[r2SCAN] orthorhombic TaAl (space group Cmcm): smallest aluminum–aluminum separation d_min = 2.61 angstrom, dNN(Ta–Al) = 2.72 angstrom
[r2SCAN] rhombohedral Mn2As3 (space group R-3c): dNN(Mn–As) = 2.42 angstrom
[r2SCAN] monoclinic Hf2CuAs (space group P21/m): dNN(Cu–As) = 2.41 angstrom, dNN(Hf–Cu) = 2.70 angstrom
[r2SCAN] GdZn3As3 (space group P63/mmc): dNN(Zn–As) = 2.38 angstrom, dNN(Gd–As) = 2.95 angstrom
[r2SCAN] monoclinic K3La2YO6 (space group C2/m): dNN(Y–O) = 2.32 angstrom, dNN(La–O) = 2.45 angstrom, dNN(K–O) = 2.79 angstrom
[r2SCAN] rhombohedral Mg4AuSn (space group R-3m): dNN(Mg–Au) = 2.74 angstrom, dNN(Mg–Sn) = 2.89 angstrom
[r2SCAN] rhombohedral Mg3Rh3Sb (space group R-3m): dNN(Mg–Rh) = 2.68 angstrom, dNN(Rh–Sb) = 2.68 angstrom
[r2SCAN] orthorhombic AgPtPS2 (space group Cmc21): dNN(P–S) = 2.10 angstrom, dNN(Pt–P) = 2.38 angstrom, dNN(Ag–S) = 2.43 angstrom
[r2SCAN] Pd2InS3 (space group P-3m1): dNN(Pd–S) = 2.37 angstrom, dNN(In–S) = 2.74 angstrom
[r2SCAN] monoclinic Sr2CuAtO6 (space group C2/m): dNN(Cu–O) = 2.01 angstrom, dNN(At–O) = 2.09 angstrom, dNN(Sr–O) = 2.55 angstrom
[r2SCAN] Sc6CuTe2 (space group P-62m): dNN(Sc–Cu) = 2.67 angstrom, dNN(Sc–Te) = 3.01 angstrom
[r2SCAN] Mg16TaAl12 (space group I-43m): smallest aluminum–aluminum separation d_min = 2.61 angstrom, dNN(Mg–Al) = 2.89 angstrom, smallest magnesium–magnesium separation d_min = 3.02 angstrom, dNN(Mg–Ta) = 3.08 angstrom
[r2SCAN] cubic BaNpO3 (space group Pm-3m): dNN(Np–O) = 2.22 angstrom, dNN(Ba–O) = 3.14 angstrom
[r2SCAN] monoclinic Na7Ga2P5 (space group P21/m): smallest phosphorus–phosphorus separation d_min = 2.29 angstrom, dNN(Ga–P) = 2.43 angstrom, dNN(Na–P) = 2.79 angstrom
[r2SCAN] tetragonal TaNb7 (space group I4/mmm): smallest niobium–niobium separation d_min = 2.85 angstrom, dNN(Ta–Nb) = 2.86 angstrom
[r²SCAN+rVV10] monoclinic tantalum pentafluoride (space group P21/c): dNN(Ta–F) = 1.86 angstrom